First-principles data

With r2SCAN+rVV10, we obtain for HgPbSe in Cmme, orthorhombic a crystallographic density Dx of 9.59 g/cm3, an E_compound − E_competing phases of 54 meV/atom, a cohesive energy per atom of 2.58 eV/atom and a Fermi-level density of states of 0.09 per eV per atom.
With r2SCAN meta-GGA, we obtain for Al8CeFe2 in Pbam, orthorhombic a crystallographic density Dx of 4.33 g/cm3, an E_compound − E_competing phases of -22 meV/atom, a cohesive energy per atom of 4.17 eV/atom and a Fermi-level density of states of 0.31 per eV per atom.
Calculations on CDy3S2 in C2/m, monoclinic with r2SCAN meta-GGA yield a crystallographic density Dx of 7.98 g/cm3, an E_compound − E_competing phases of -24 meV/atom and a Fermi-level density of states of 0.25 per eV per atom.
With DFT (PBEsol), we obtain for O3Pb2 in P2_1/c, monoclinic a crystallographic density Dx of 9.95 g/cm3 and an E_compound − E_competing phases of -4 meV/atom. Experiment gives O3Pb2 (P21/c) a density of 10.05 g/cm³ (monoclinic).
With r2SCAN meta-GGA, we obtain for YFeSi in P4/nmm a crystallographic density Dx of 5.20 g/cm3, an E_compound − E_competing phases of 53 meV/atom and a Fermi-level density of states of 0.34 per eV per atom.
Calculations on GeBrF in Pnma with r2SCAN+rVV10 yield a crystallographic density Dx of 4.22 g/cm3, an E_compound − E_competing phases of 36 meV/atom and a cohesive energy per atom of 3.50 eV/atom.
Calculations on GeSe in Cmcm with r2SCAN+rVV10 yield a crystallographic density Dx of 4.80 g/cm3, an E_compound − E_competing phases of 30 meV/atom, a cohesive energy per atom of 3.59 eV/atom and a Fermi-level density of states of 0.07 per eV per atom. As measured, GeSe (Pnma) has a cohesive energy of 642 kJ/mol (heats of formation). As measured, GeSe (orthorhombic, Pnma) has a density of 5.6 g/cm³ (298 K).
With r2SCAN meta-GGA, we obtain for AgCu2AsTe4 in I-4 a crystallographic density Dx of 6.07 g/cm3, an E_compound − E_competing phases of 35 meV/atom, a cohesive energy per atom of 2.86 eV/atom and a Fermi-level density of states of 0.36 per eV per atom.